SrCdNBr (R-3m)
functional: DFT-PBEsol
remark: without LO-TO splitting
highest Γ-point phonon frequency: 418 cm⁻¹